Simulation summary

Q: What does DFT-HSE06 give for rock-salt magnesium oxide?
A: The calculated direct gap E_g,dir is 6.203 eV.
Experimentally, MgO (Fm-3m) has a band gap of 7.8 eV (direct).

Q: What does GFN1-xTB (tight binding) give for TiVC2 [Fd-3m]?
A: The transverse sound velocity v_t of the polycrystalline aggregate is 4.778 km s⁻¹ and the Θ_D (elastic) is 759.5 K.